First-principles data

CaNi4O8 (space group R-3m, rhombohedral), sulfur-for-nickel substitution (site 1 of 2), site fraction 1/8 by GGA-PBEsol → a 5.647 angstrom, cell length c 16.07 angstrom, mean dopant-site bond length (CN = 6) 1.702 angstrom, relative change in volume per atom -2.714 %
ordered SnPtS1.5Se2.5 (space group P3m1, trigonal) by r2SCAN+rVV10 → a 3.712 angstrom, cell length c 22.68 angstrom
SrCuAs (space group P4/nmm) by r²SCAN → a 4.348 angstrom, cell length c 6.968 angstrom, calculated density 5.700 g/cm3, average distance from each atom to its closest neighbor 2.763 angstrom, avg. distance from As to its 4 NNs 2.604 angstrom
Sb3SeZr5 (space group P63/mcm, hexagonal), arsenic-for-antimony substitution, site fraction 1/12 by r²SCAN → a 8.522 angstrom, cell length c 6.106 angstrom, mean dopant-site bond length (CN = 13) 3.186 angstrom, relative change in volume per atom -0.874 %